Q: What does TASK give for an H interstitial near the SiO₂/GaN(11̄00) interface (1.3 Å into the GaN from interface 2, bonded to 1 N at charge +1, bonded to 3 Ga at charge -1) (remark: one site in one model; a metastable level in HSE06; the H stays a proton, with its electrons on the stack's own atoms; the same calculation in HSE06 missed its lab check)?
A: The Fermi level position above the GaN VBM where the stable charge state changes between +1 and 0 is 2.66 eV.